DFT results

formula; system; method; Al Bader charge q (ground state) [e]; change in Al Bader charge relative to the perfect crystal [e]
corundum (aluminum(III) oxide); gold dopant on an aluminum site (Au(Al)), charge +2, atom: Al with 6 O at 1.80 to 2.10 Å, 2.8 Å from the defect; r2SCAN; 2.50; -0.01